{"compound": "MnTiO4", "space_group": "Cmmm", "system": "+2.4% biaxial strain in the (100) plane, other dimensions held", "method": "CHGNet 0.3.0 (machine-learned potential)", "E_strained − E_unstrained [meV per atom]": 13.85, "average in-plane stress (tensile positive) [GPa]": 8.931}
{"compound": "cubic perovskite CsCdCl3", "system": "+3% biaxial strain parallel to (001)", "method": "SevenNet-l3i5+D3(BJ) (machine-learned potential)", "E_strained − E_unstrained [meV per atom]": 9.104, "average in-plane stress (tensile positive) [GPa]": 1.568}